Computed values

At the r2SCAN level, B$_4$CaRu$_2$Y (space group Pmn2$_1$) shows a formation energy from the elements of -0.49 eV per atom.

According to r2SCAN, Tl4WO5 (space group I-4) has a formation energy from the elements of -1.41 eV per atom.

According to PBE, Al$_2$As$_4$CaGa$_2$ (space group P$\bar{3}$m1) has a formation energy from the elements of -0.55 eV per atom.

According to r2SCAN, Li2BaSi2O6 (space group P21) has a formation energy from the elements of -2.93 eV per atom.

According to HSE06, BaNa$_2$O$_2$ (space group I$\bar{4}$2d) has a formation energy from the elements of -1.68 eV per atom.

At the r²SCAN+rVV10 level, F$_8$SnTi (space group P2) shows a formation energy from the elements of -3.10 eV per atom.

At the r2SCAN level, La$_2$RuSr (space group Pnma) shows a formation energy from the elements of -0.17 eV per atom.

At the r2SCAN level, IrSTh$_2$ (space group R$\bar{3}$m) shows a formation energy from the elements of -1.54 eV per atom.

According to PBEsol, ReB2-type manganese diboride (space group P6$_3$/mmc) has a formation energy from the elements of -0.40 eV per atom. Experiment gives MnB2 (P6/mmm) a formation enthalpy of -94.2 kJ/mol (298 K).

According to r²SCAN+U, F$_3$InMnO (space group Amm2) has a formation energy from the elements of -2.59 eV per atom.

According to PBE, ErFS (space group P6$_3$mc) has a formation energy from the elements of -2.98 eV per atom.

At the r2SCAN level, Li$_2$OsSi$_3$ (space group P6$_3$/mmc) shows a formation energy from the elements of -0.29 eV per atom.

At the r²SCAN+U level, Cl$_4$MnORu (space group C2/c) shows a formation energy from the elements of -1.10 eV per atom.

According to r2SCAN, RbScBr3 (space group P63/mmc) has a formation energy from the elements of -1.88 eV per atom.

At the r²SCAN+U level, As$_3$Li$_4$O$_{20}$V$_5$ (space group Pm) shows a formation energy from the elements of -2.15 eV per atom.

According to PBEsol, monoclinic molybdenum(IV) oxide has a formation energy from the elements of -2.02 eV per atom. When it is measured, the formation enthalpy is -588.9 kJ/mol (298 K).